DFT results

SrCuP in P6_3/mmc was studied in revPBE, where its density of states within about 0.4 eV of the Fermi energy equals 0.140 states/eV per atom.
Within PW91, the TaNbP4(010) surface in Cm (film 8.1 angstroms in thickness) (remark: doubtful: it includes the strain energy of another functional's geometry) is found to have a γ_surf of 1.94 J/m2.
BaPtP in P213 was studied in PBE, where its density of states within about 0.4 eV of the Fermi energy equals 0.406 states/eV per atom.
Within PBE, the neutral arsenic self-interstitial in In2Ga2AlAs5 in Cm (supercell of 30 atoms) is found to have a largest displacement of a host atom of 1.128 angstrom.
Within PBE, HfZr2TiN4 in P4/mmm is found to have a density of states within about 0.4 eV of the Fermi energy of 0.401 states/eV per atom, an isotropic shear modulus μ (Hill approximation) of 159.2 GPa, a Young's modulus E in the Hill approximation of 396.2 GPa, a stiffness matrix element C11 of 562.4 GPa, a stiffness matrix element C12 of 106.1 GPa and a stiffness matrix element C13 of 105.7 GPa.
the CoFe(10-10) surface in R-3m (film 4.3 angstroms in thickness) was studied in PBEsol, where its electron work function equals 4.66 eV.
A neutral Li interstitial in chalcopyrite ZnSiAs2 in I-42d (32-atom cell) was studied in PBEsol, where its largest displacement of a host atom equals 0.096 angstrom.
A neutral sulfur vacancy in LaSc2S4I in P4/mmm (supercell of 32 atoms) was studied in r2SCAN, where its computed widest DOS gap near the Fermi level EF equals 1.501 eV and its computed E_gap (HOMO-LUMO) equals 0.000 eV.
Within RPBE, Be3ZnSTe3 in R3m (remark: doubtful) is found to have an isotropic shear modulus μ (Hill approximation) of 36.28 GPa, a Young's modulus E in the Hill approximation of 95.01 GPa, a stiffness matrix element C11 of 137.2 GPa, a stiffness matrix element C12 of 58.89 GPa, a stiffness matrix element C13 of 52.11 GPa and a stiffness matrix element C33 of 147.3 GPa.
A copper atom occupying a manganese lattice site (3-fold site) in iseite (Mn2Mo3O8) (1 in every 4 substituted) was studied in PBE (remark: not the ground state; doubtful: this method may have relaxed the cell to another structure than the given one), where its density of states within about 0.4 eV of the Fermi energy equals 0.275 states/eV per atom, its spin polarisation in the vicinity of the Fermi level equals 42.70 %, its net spin magnetisation per cell equals 14 μB and its maximum atom-resolved spin moment equals 4.270 μB.
A 2D sheet of 4H-SnS2 in P6_3mc (2 layers thick) was studied in PET-OMAD-S+D3(BJ) (machine-learned potential), where its energy of cleavage equals 0.52 J/m2.
Al3SbAs2 in Cm was studied in PBE, where its atomic volume equals 25.6 Å^3/atom.
Within PBEsol, zinc-blende SiGe in F-43m is found to have an atomic volume of 21.5 Å^3/atom.
Within HSE06@PBE, the Al3B2P5(100) surface in Imm2 (film 5.4 angstroms in thickness) is found to have an ionization potential (IP) of 5.78 eV.
Within PBEsol, a neutral gold vacancy in Li3Au in Fm-3m (supercell of 32 atoms) is found to have a mean outward relaxation of the nearest neighbours around the defect of -0.030 angstrom and a largest displacement of a host atom of 0.190 angstrom.
Within PBEsol, neutral tellurium on the scandium site in a sheet of ScGeSbTe4 (supercell of 28 atoms) is found to have a computed E_gap (HOMO-LUMO) of 0.000 eV.